With r²SCAN, we obtain for Ti→Al substitution (Ti in place of Al) at the Σ3 (111)[1-10] symmetric tilt GB in CsCl-structure RuAl (preferred segregation site, areal solute density 1/0.62 nm⁻²) a r<sub>min</sub>(Ti–Ru) measured from the solute of 2.53 Å, a r<sub>min</sub>(Ti–Al) measured from the solute of 3.01 Å, an atoms-in-molecules (AIM) charge of the Ti solute atom of 1.45 e, a magnetic moment of the Ti solute (Hirshfeld) of 0.00 μB and a Voronoi volume V<sub>V</sub> of solute Ti of 14.7 Å3.